DFT results

Al2PAs (P3m1) by PBE → electron band mass 0.41 m0
Li2Al2SiGe3O12 (P1), +0.8% uniaxial strain along [100] by PBE → electron band mass 0.44 m0
CdMg4O5 (Cm) by PBEsol → electron band mass 0.31 m0
CaCH2S3Cl (C2/m) by r2SCAN → electron band mass 0.70 m0
lithium iron(III) pyrophosphate (P21) by PBE (remark: not the ground state; doubtful) → electron band mass 8.00 m0
Mo4SeTe7 (P3m1), +1.5% biaxial strain in the (0001) plane, other dimensions held by rev-vdW-DF2 (remark: doubtful: the gap is so narrow that the bands may be inverted) → electron band mass 0.76 m0
cotunnite-type stannous chloride by r2SCAN+rVV10 → electron band mass 0.79 m0
Ca2O6SiTi (P4/mmm) by PBE → electron band mass 0.54 m0